Simulation summary

When the reaction O-H* + O-MoCl4* → (O)2MoCl3* + HCl (later ligand exchange; following O-H* + MoCl5 → O-MoCl4* + HCl; the grafted Mo is bonded to one O and one OH of the surface) on a-SiO2 with 4.1 OH/nm² (surface supercell of 1.45 nm²) is calculated with r²SCAN+rVV10 (remark: one patch of a glass that a learned potential made), the d(H–Cl) at the TS (bond formed) is 1.45 angstrom, the R(O-H) in the transition-state geometry, bond broken is 1.36 angstrom, the R(Mo-Cl) in the transition-state geometry, bond broken is 2.66 angstrom and the minimum possible magnitude of the imaginary frequency at the saddle point is 90 cm-1.

We ran DFT (r2SCAN) on Ag at the Σ17 (530)[001] symmetric tilt boundary in bcc Mo (solute at the most compressed Mo site of the GB, 1 atom per 0.87 nm²) (remark: this method missed its lab check) and found that its segregation energy ΔE_seg from a bulk Mo substitutional site (negative if bound) is -0.38 eV.

When Ru3Sn7 (Im-3m) (r2SCAN structure) is calculated with DFT-PBEsol, the areal ballistic conductance for transport normal to the (001) plane is 0.296 ×10¹⁵ S/m², the areal ballistic conductance for transport normal to the (110) plane is 0.291 ×10¹⁵ S/m² and the areal ballistic conductance for transport normal to the (111) plane is 0.292 ×10¹⁵ S/m².

When the gas-phase ion-pair formation e⁻ + CF3C≡CH → CF3CC⁺ (rearranged) + H⁻ + e⁻ (parent molecule: 3,3,3-trifluoropropyne) is calculated with ωB97M-V//ωB97X-D3(BJ) (remark: not checked against measurements), the thermochemical threshold at 0 K is 14.89 eV.

When gaseous Ga(PH3) (name: (phosphine)gallium) is calculated with ωB97M-V without VV10//ωB97X-D3(BJ) (remark: not checked against measurements), the mean static electronic polarizability ⟨α⟩ is 14.0 Å^3.

When an O atom (neighbours Zn at 1.88 Å (which has 4 O), Zn at 1.90 Å (4 O), In at 2.00 Å (5 O)) in amorphous InGaZnO4 (defect-free quenched configuration #7, spectral broadening 1 eV, measured ZnO peak used as the energy calibration standard) is calculated with LAK with a full core hole on r²SCAN geometries (remark: not checked against measurements; a learned potential made the glass), the cross section at the 1st of 3 maxima in the O K-edge NEXAFS spectrum is 0.95 Mb, the peak absorption cross section at the oxygen K edge (2nd peak out of 3) is 0.54 Mb and the O K-edge XANES intensity at the top of peak 3 of 3 (as a cross section) is 0.44 Mb.

When an unsupported (001) nanosheet comprising 6 cationic layers of orthorhombic Pca21-HfO2 (polar c axis, NH2⁻ groups added to the positive face and H⁺ ions to the negative face, 1 of each per 26 Å² surface cell) is calculated with r²SCAN+rVV10 (remark: not checked against measurements), the polar displacement at the film centre normalised to bulk, projected on the bulk polarisation direction is 110 %, the in-plane polar displacement of cations relative to anions at the film centre (magnitude) is 0.009 angstrom and the out-of-plane cation displacement relative to the anions at the slab centre (towards the positive face) is 0.316 angstrom.

When ZnMe2 adsorbed on Si(100)-(2×1), with one Cl on each dimer atom (coverage 0.85 per nm², reacted: split into ZnCH3Cl (with Cl from the surface, unbound) and CH3 (on Si), 1 Zn-C bond opened) is calculated with RPBE-D3//r²SCAN+rVV10 (remark: not checked against measurements; other products may be lower), the reactive chemisorption energy, gas-phase reference (negative = exothermic) is -0.95 eV.